Computed values

Task: estimate the r2SCAN result for Sn substituting for As (site 2 of 4) in GaAl5As6 (space group Pmm2) (1 in 12) (remark: doubtful: it includes the strain energy of another functional's geometry).
Answer: substitutional energy 2.37 eV

Q: What does PBEsol give for Pb substituting for Bi in a sheet of BiOBr (1 in 8) (remark: doubtful)?
A: The conduction band minimum below the vacuum level is 6.76 eV.